1. Nb5W (Cmmm): DFT (r2SCAN) total magnetic moment per atom 0.0 μ_B/atom
2. K5BiMoO4 (P21): DFT (r2SCAN) atomic volume 26 Å3/atom
3. perovskite NaZnF3: DFT (r2SCAN) total magnetic moment per atom 0.0 μ_B/atom
4. Y3Cu3Sb4 (I-43d, cubic): DFT (r2SCAN) theoretical density 7.16 g/cm³, decomposition energy (negative if stable) 8 meV/atom, atomization energy per atom 4.25 eV per atom
5. rhombohedral perovskite BiAlO3: hybrid DFT (HSE06) theoretical bandgap energy 4.0 eV
6. TaMo (Pm-3m, cubic): DFT (r2SCAN) theoretical bandgap energy 0.0 eV
7. CaCo2B2 (Fddd, orthorhombic): DFT (r2SCAN) E_form -0.3 eV per atom
8. Li4Sr3Sb4 (Immm, orthorhombic): DFT (r2SCAN) theoretical density 4.48 g/cm³, decomposition energy (negative if stable) -15 meV/atom, atomization energy per atom 3.03 eV per atom, DOS at E_F 0.09 per eV per atom; vs measured: density = 4.52 g/cm³ (single crystal, measured density)
9. LuNiCd7 (Cmcm, orthorhombic): DFT (r2SCAN) theoretical density 9.26 g/cm³, decomposition energy (negative if stable) 27 meV/atom, atomization energy per atom 1.95 eV per atom, DOS at E_F 0.40 per eV per atom
10. Ni2PtSi (I4/mcm, tetragonal): DFT (r2SCAN) decomposition energy (negative if stable) 19 meV/atom, DOS at E_F 0.27 per eV per atom
11. GePN3 (Cc, monoclinic): DFT (r2SCAN) theoretical density 4.03 g/cm³, atomization energy per atom 4.60 eV per atom
12. ScTcB2 (Pnma, orthorhombic): DFT (r2SCAN) total magnetic moment per atom 0.0 μ_B/atom
13. Hf3B2N2 (R-3m): PBEsol, quasi-harmonic to first order α_L (directional mean, 300 K, PBEsol) 5.9 10⁻⁶/K, PBEsol mean coefficient of linear thermal expansion (CLTE) between 300 and 1000 K 7.3 10⁻⁶/K, GGA-PBEsol mean Grüneisen coefficient at 300 K 1.66
14. cubic Na2S: the Bethe-Salpeter equation (on r2SCAN's bands) BSE binding energy of the lowest singlet exciton 0.472 eV, E(first bright exciton) − E(S_1) 0.000 meV, offset above S_1 of the lowest singlet exciton that is not optically dark 0.000 meV, total oscillator strength per unit volume of the lowest-energy bright exciton 4.58 per nm³, lowest bright exciton oscillator strength for optimally polarised light 4.6 per nm³, ΔE_ST 79.5 meV
15. CaBe2P2 (P-3m1, trigonal): perturbation theory for the dielectric response (r2SCAN) high-frequency dielectric constant ε_∞ used in the polaron model 8.63
16. Ni3Si7P10 (C2, monoclinic): DFT (r2SCAN) atomic volume 17 Å3/atom
17. AsSeI (P2_1/c, monoclinic): r2SCAN+rVV10 theoretical density 5.17 g/cm³, decomposition energy (negative if stable) -21 meV/atom, atomization energy per atom 2.59 eV per atom
18. TlSeCN (P4/nmm): hybrid DFT (HSE06) theoretical E_g^dir 3.18 eV
19. Sc2(CN2)3 (C2/m, monoclinic), gap: HSE06, wavelength: 589, thickness: 500: r2SCAN with independent particles and HSE06's gap, at 589 nm sub-direct-gap refractive index n(589 nm) 2.13, optical birefringence at λ = 589 nm (provided ħω is below the direct bandgap) 0.882
20. BaHfN2 (P4/nmm, tetragonal): PBE, averaged at 300 K ⟨m_h*⟩ 0.803 m_0
21. TaSeS (P63mc): DFT (r2SCAN) minimum ħω_p over polarizations 0.80 eV, plasmonic quality factor −ε_1/ε_2 at 633 nm 0.00
22. BaF2 (P-3m1): hybrid DFT (HSE06) theoretical bandgap energy 8.0 eV; vs measured: BaF2 (cubic fluorite, Fm-3m): band gap = 11.0 eV
23. Zr2CSb2 (P-3m1, trigonal): r2SCAN+rVV10 atomic volume 21 Å3/atom
24. Pa5SiSb3 (P6_3/mcm, hexagonal): r2SCAN+rVV10 theoretical density 11.63 g/cm³, atomization energy per atom 5.89 eV per atom, DOS at E_F 1.376 per eV per atom
25. KCdZn3P3 (R3m, rhombohedral): DFT (r2SCAN) E_form -0.3 eV per atom
26. ordered Ta0.5Nb0.5B2 (Immm, orthorhombic): DFT (r2SCAN) theoretical density 9.57 g/cm³, decomposition energy (negative if stable) 29 meV/atom, atomization energy per atom 7.25 eV per atom, DOS at E_F 0.32 per eV per atom
27. RaBe3O4 (P-62c): r2SCAN, averaged at 300 K ⟨m_h*⟩ 1.44 m_0
28. BaMg(CO3)2 (R-3, rhombohedral): hybrid DFT (HSE06) theoretical bandgap energy 6.2 eV
29. PrPd2Al3 (P6/mmm, hexagonal): DFT (r2SCAN) ρ(300 K) for 8 nm × 8 nm wire from r2SCAN 26.4 μΩ·cm
30. InAl2N3 (Cmc2_1, orthorhombic): hybrid DFT (HSE06) theoretical E_g^dir 3.54 eV
31. HgUO4 (Cmmm, orthorhombic): hybrid DFT (HSE06) theoretical bandgap energy 3.5 eV
32. MgNiSb (Pnma, orthorhombic): DFT (r2SCAN) E_form -0.4 eV per atom